Calculations on an O atom (in BClHO; bonded to H and B; donating an H bond to O) of the adsorbed product of the step O-BCl2* + H2O → O-BCl(OH)* + HCl (earlier: BCl3 binds at O-H and loses Cl as HCl) on non-crystalline InGaZnO$_{4}$ carrying 6.9 OH per nm² of surface (at a coverage of 0.86/nm²) with PBEsol ΔSCF on r²SCAN+rVV10 geometries (remark: not checked against measurements; one small patch, and a learned potential made the glass; the surface is metastable, as it has a lower form; the product may have lower forms) yield an O 1s BE shift from O with 2 bonded H neighbors in H$_{2}$O vapor of -3.16 eV.
With DD-PBE0 on HSE06 geometries, we obtain for a Zr-on-Hf substitution paired with a C-on-O substitution (Zr$_{\mathrm{Hf}}$–C$_{\mathrm{O}}$) in HfO$_{2}$ (No. 29) (charge +1, spin 1/2, on the O site with 4 Hf at a mean 2.18 Å, about C1 symmetry, nucleus: Hf with 6 O at 2.02 to 2.35 Å and 1 C at 2.52 Å, 2.52 Å from the atom with the most spin) (remark: the electron may be partly the host's own) an integrated spin magnetization in the atom's Voronoi volume of 0.038 electrons.
Calculations on a P-on-C substitution paired with a Mg-on-Si substitution (P$_{\mathrm{C}}$–Mg$_{\mathrm{Si}}$) in 4H-SiC (4H polytype, charge +2, spin 3/2, on the quasi-cubic site of C and the quasi-cubic site of Si, about C3v symmetry, nucleus: C with 4 Si at 1.87 to 1.90 Å, 2.85 Å from the atom with the most spin, mean of 6 alike) with HSE06 yield an isotropic ¹³C hyperfine coupling constant of 4.12 MHz, an anisotropic ¹³C HFC A$_{aniso}$ (A∥ = A$_{iso}$ + 2A_aniso) of 2.36 MHz, an integrated spin magnetization in the atom's Voronoi volume of 0.063 electrons, a l = 0 projected spin population in the atom's PAW sphere of 0.003 electrons and a net p-electron spin within the atom's projector augmented-wave sphere of 0.038 electrons.
With PW6B95-D3(BJ)//ωB97X-D3(BJ), we obtain for the gas-phase addition WOF4 + HBr → W(OH)BrF4 (remark: not checked against measurements) an activation enthalpy at 298 K relative to the separated reactants on the singlet surface of 79.4 kJ mol⁻¹.
With r²SCAN+rVV10, we obtain for S_1 on Cu(110) (remark: this method missed its lab check on barriers) an adatom migration barrier for hopping in the most favourable direction of 0.405 eV and an E$_{a}$ for hopping along the second-fastest diffusion direction of 1.050 eV.
With rev-vdW-DF2//r²SCAN+rVV10, we obtain for the ligand transfer F* + Hacac → acac* + HF, which hands acac to the added Ga atom (originally bonded to 6 F) on GaF$_{3}$(01$\bar{1}$2) with a single GaF$_{3}$ unit added (surface unit cell of 2.01 nm²) (remark: not checked against measurements; the product has a lower form) a ΔE$_{r}$ from isolated reactants to desorbed products of -0.55 eV and a desorption energy of the product molecule of 0.22 eV.
With r2SCAN, we obtain for Zn replacing Hf near the interface of an amorphous HfO$_{2}$ layer on amorphous InGaZn$_{4}$O$_{7}$ (within a-HfO$_{2}$, 1.0 Å beyond interface 2, first shell of 7 O) (remark: one site in one model; shallow levels aren't counted; includes a wider rearrangement of the stack) an equilibrium trap charge state with E$_{F}$ at E$_{v}$ of a-InGaZn$_{4}$O$_{7}$ of 1 e and an equilibrium charge state at E$_{F}$ = E$_{C}$ in a-InGaZn$_{4}$O$_{7}$ of -2 e.
With LAK on r²SCAN geometries, we obtain for an O atom (bonded to 3 In; 3.51 Å from the defect) at an O vacancy (charge +2; the missing O was bonded to 2 In and 1 Ga; nearest metals Ga at 2.1 Å, In at 2.3 Å, In at 2.4 Å, In at 3.4 Å and In at 3.6 Å) in non-crystalline In-Ga oxide of metal composition In:Ga = 2:1 (remark: such values missed their lab check; a learned potential made the glass) a ¹⁷O quadrupole coupling constant (C_Q) of 4.12 MHz.
With r2SCAN, we obtain for Pb on Ga's site in wurtzite GaN (P63mc) (charge -1) (remark: such values missed their lab check, which had only other elements) an initial-state Ga 2p core-level binding-energy shift relative to the perfect crystal, averaged over 8 atoms 3.2 Å from the defect center of -0.41 eV and an initial-state Ga 2p core-level binding-energy shift relative to the perfect crystal, averaged over 3 atoms 3.3 Å from the defect center of -0.43 eV.
With RPBE//rev-vdW-DF2, we obtain for Al(CH3)3 adsorbed on Mo(110) precovered with 5.3 I per nm² (1.12 nm² cell) (remark: the same calculation in rev-vdW-DF2 missed its lab check on clean surfaces) an adsorption energy ΔE$_{ads}$ (exothermic negative) of 0.17 eV.
With PBEsol, we obtain for the band of the Si-O stretch of OH bonded to Si (4 modes per cell) at the reacting site after the step O-H* + SiMe3(NMe2) → O-SiMe3* + HNMe2 on OH–Si(111) with one OH on every atop site (1.2 nm² supercell) (remark: an idealized termination; the product may have lower forms) a harmonic freq. (intensity-weighted avg.) of 796 1/cm.
Calculations on the reaction GaCl2* → GaCl* + Cl* (decomposition of an adsorbed fragment; the group's Cl moves to a surface In atom that is three or more bonds from its site, and its Ga atom bonds to a surface N atom that is two bonds from its site) at two bonded surface atoms (In-H and N-GaCl2) on otherwise uncovered (10$\bar{1}$0) surface of InN (surface cell area 1.61 nm²) with HSE06-D3(BJ)//r²SCAN+rVV10 (remark: r2SCAN+rVV10 missed its lab check on barriers; the surface rearranged as it relaxed) yield an activation energy from the start of the reaction path of 0.27 eV and an activation energy for the back reaction of 0.13 eV.
With RPBE on r²SCAN geometries, we obtain for vacancy-mediated Mo diffusion in TiSi (No. 62) (on the Ti site, paired with a V_Ti, axes b < c < a) (remark: not checked against measurements) a binding energy of the solute–vacancy pair (positive values mean binding) of 0.25 eV.
With PBE0-D3(BJ) on r²SCAN+rVV10 geometries, we obtain for the reaction Si-H + HCl → Si-Cl + H2 of one molecule with one Si-H bond in a-Si:H with 10 at.% H (H$_{12}$Si$_{108}$ model) (at a single 1.49 Å bond chosen to give a low transition state, with the attacked Si bonded to H at 1.49, Si at 2.34, Si at 2.36 and Si at 2.37 Å and the departing H bonded to 1 Si) (remark: barely checked against measurements; a learned potential made the glass; other bonds change too; some cells of the glass have a lower form; probably about 0.2 eV too low, to judge by coupled cluster on molecules; the highest of 3 saddles; a higher saddle may lie on the way) a reaction barrier measured from the free molecule and the empty glass of 0.72 eV.
Calculations on the reaction RuCl2(CO)3* → RuCl2(CO)2* + CO* on Ru/Si-terminated CsCl-type RuSi(110) precovered with 4.1 I per nm² (0.97 nm² surface supercell) with rev-vdW-DF2 yield a ruthenium-carbon distance in the activated complex (bond being broken) of 2.70 Å, an abs(ν$_{imag}$) at the TS, rigid slab of 49 1/cm, a transition-state net Bader charge of the adsorbate of -1.29 e and a ZPE(TS) − ZPE(reactant state) of -0.03 eV.
Calculations on an O atom (in C5MoO5; bonded to C; O-C 1.16 Å; one of 3 alike) of reacted Mo(CO)6 (split into C5MoO5 (on Pt) and CO (on Pt)) on pristine Pt(111) (at a coverage of 0.94/nm²) with r²SCAN ΔSCF on r²SCAN+rVV10 geometries (remark: its lab check passed, but had no case like this; other products may be lower) yield a binding energy of the O 1s photoemission line (zero at the Fermi level, calibrated using one measured line) of 530.99 eV.